Q: What does HSE06-D3//r²SCAN+rVV10 give for atomic Cl adsorbed on bare hexagonal La2O3(0001) (coverage of 0.83 nm⁻²) (remark: not checked against measurements)?
A: The adsorption energy (negative if bound) is -1.79 eV and the adsorption energy (against half a free Cl2 molecule) is -0.48 eV.